Calculated properties

[DFT (r2SCAN)] tetragonal HfTa4Mn5 (space group #123): CIELAB lightness = 81, CIELAB a* = 0.00, color parameter b* = -2, C* (CIELAB color) = 2
[DFT (r2SCAN)] monoclinic Y6As2PS3 (space group #12): mean Bader basin volume V_Bader of Y = 15.4 Å3, mean Bader basin volume V_Bader of As = 31.9 Å3, mean Bader basin volume V_Bader of P = 30.4 Å3, mean Bader basin volume V_Bader of S = 28.5 Å3
[DFT (r2SCAN)] orthorhombic La4O4Se3 (space group #38): bulk elastic modulus = 81 GPa
[DFT (r2SCAN)] BaRh2AsP (space group I4mm): minimum Rh–P interatomic distance = 2.33 Å, minimum Rh–As interatomic distance = 2.47 Å, minimum Ba–P interatomic distance = 3.40 Å
[DFT (r2SCAN)] PdPtCu2 (space group P4/mmm): principal EFG component V_zz at the Pd site = 0.52 ×10²¹ V/m², EFG asymmetry parameter η at the Pd site = 0.00, Pd quadrupolar coupling magnitude = 8.29 MHz, highest NQR transition frequency for Pd = 2.49 MHz, principal EFG component V_zz at the Cu site = -0.04 ×10²¹ V/m², EFG asymmetry parameter η at the Cu site = 0.00
[r2SCAN+U] rhombohedral TlMn3(CO3)4 (space group #155): n(C 2p) per atom summed over filled states = 1.4, C 2p-band center vs. E_F (occupied states) = -7.30 eV, n(O 2p) per atom summed over filled states = 4.8, O 2p-band center vs. E_F (occupied states) = -4.52 eV
[DFT (r2SCAN)] Li7P3S11 (space group P-1): B/G = 2.33, longitudinal wave velocity = 4.53 km/s, transverse speed of sound = 2.37 km/s, average sound speed v_avg = 2.65 km/s, characteristic Debye temperature Θ = 289 K, amorphous limit of the lattice thermal conductivity = 0.69 W m-1 K-1
[DFT (r2SCAN)] orthorhombic La5YAg6 (space group #65): Drude plasma energy ħΩ_p = 4.12 eV, Fermi velocity v_F (rms) = 4.97 ×10⁵ m/s, ρ_0 × λ = 15.0 ×10⁻¹⁶ Ω m², ω_p,min = 3.89 eV, ω_p,max = 4.28 eV, best-axis ρλ = 13.7 ×10⁻¹⁶ Ω m²